Simulation summary

monoclinic Sr$_{2}$FeNbO$_{6}$ (#12) (+2.4% uniaxial strain along [010], other dimensions held) was studied in r2SCAN (remark: not the ground state), where its largest on-site spin moment equals 4.067 μ_B, its strain energy E$_{s}$ equals 6.272 meV/atom and its tension-positive uniaxial stress equals 6.539 GPa.
Within SevenNet-l3i5 (machine-learned potential), rhombohedral TlIBr$_{6}$ (#166) is found to have a wavenumber of the lowest-lying optical phonon at the Brillouin zone centre (negative if imaginary) of -39.75 cm-1.